According to HSE06, monoclinic manganese(II) tungstate (space group P2/c, #13) has a calculated smallest direct gap of 3.26 eV and a calculated band gap with SOC of 3.15 eV. At the HSE06 level, spinel CdS4Y2 shows a calculated smallest direct gap of 2.11 eV and a calculated band gap with SOC of 2.07 eV. At the HSE06 level, PrTi6As7O24 (space group P1) (remark: 4f levels left out) shows a calculated smallest direct gap of 3.34 eV and a calculated band gap with SOC of 3.34 eV. At the r²SCAN level, bcc sulphur hexafluoride shows a calculated smallest direct gap of 7.40 eV. At the HSE06 level, AgSbSe (space group Pnma) shows a calculated smallest direct gap of 0.63 eV and a calculated band gap with SOC of 0.47 eV. At the HSE06 level, Ag4Hg3Sn2Se9 (space group P1) shows a calculated smallest direct gap of 0.83 eV and a calculated band gap with SOC of 0.78 eV. At the HSE06 level, monoclinic Ag16CuHg7O32Si8 (space group P2, #3) shows a calculated smallest direct gap of 1.72 eV. At the HSEsol level, La3Au3Bi4 (space group I-43d) shows a calculated smallest direct gap of 0.84 eV, a density of 11.37 g/cc and a formation energy with respect to competing phases of -80 meV/atom. At the HSE06 level, rhombohedral AlAsGaSb (space group R3m, #160) shows a calculated smallest direct gap of 0.22 eV and a calculated band gap with SOC of 0.00 eV. At the HSE06 level, orthorhombic Ge2KN3 (space group Cmc21, #36) shows a calculated smallest direct gap of 3.33 eV. At the HSE06 level, alpha-magnesium sulphate shows a calculated smallest direct gap of 7.98 eV. According to HSE06+D3, monoclinic Cu2Se2SiTe2Zn (space group C2, #5) has a calculated smallest direct gap of 1.56 eV, a calculated band gap with SOC of 1.41 eV, a density of 5.74 g/cc and a formation energy with respect to competing phases of 16 meV/atom. At the HSE06 level, CaNbO3 (space group Pnma) shows a calculated smallest direct gap of 1.04 eV, a density of 4.92 g/cc and a formation energy with respect to competing phases of 91 meV/atom. According to HSE06, Li2Mg3Si2 (space group R3m) has a calculated smallest direct gap of 1.16 eV. At the HSE06 level, hexagonal AgCuGa2O4 (space group P-6m2, #187) shows a calculated smallest direct gap of 3.03 eV. According to HSE06, triclinic C3S8 (space group P-1, #2) has a calculated smallest direct gap of 2.52 eV.